Task: estimate the DFT-PBE result for Bi3IrU5 [P63/mcm, No. 193].
Answer: cell volume per atom 26.4 A^3/atom

Task: estimate the hybrid DFT (HSE06) result for LaNaAs2 [P21/m, No. 11].
Answer: ρ_calc 5.28 g cm⁻³ and E_hull (compound itself excluded from the hull) 116 meV atom⁻¹

Task: estimate the DFT (r2SCAN) result for Cs2IO6 [Cmmm, No. 65].
Answer: calculated bandgap energy 0.00 eV

Q: What does DFT (r2SCAN) give for Co3YB2 [P6/mmm, No. 191]?
A: The largest site-resolved magnetic moment is 0.62 Bohr magnetons, the saturation magnetic polarisation Js is 0.00 T, the absolute spin polarisation at the Fermi level is 0.0 % and the energy of the lowest non-ferromagnetic order relative to the ferromagnetic state is -16 meV per magnetic atom.